First-principles data

crystal, symmetry, system, method, remark, net magnetic moment μ [Bohr magnetons per atom]
Fe3GaAl2, P4/mmm, -, AM05, doubtful: the cell isn't fully relaxed, 0.21
CaFe2Al3, P4/mmm, +1.12% shear strain between [110] and [001], PBEsol, doubtful: it relaxed to a cell whose proportions differ from the given one's by over 8%, 0.18
Co2Ag3, R-3m, -, PBEsol, -, 0.69
LiCrSe2, R3m, -, mTASK, -, 0.75
Cs2MoOBr5, I4mm, -, DD-PBE0, -, 0.11
Na2AuCoO4, Cm, -0.75% biaxial strain in the (100) plane, r²SCAN, -, 0.00
CoNi2Cu, P4/mmm, -, LDA, -, 0.65
Nb5Fe, P4/mmm, -, r2SCAN+rVV10, doubtful, 0.07
GdFe2Si2, I4/mmm, -, PBEsol, -, 0.00
CaLaCoGa, F-43m, -, r²SCAN, not the ground state, 0.32
CoPtMn, Imm2, -, PBEsol+SOC, doubtful, 0.31
L12 CrNi3, -, -, rev-vdW-DF2, -, 0.54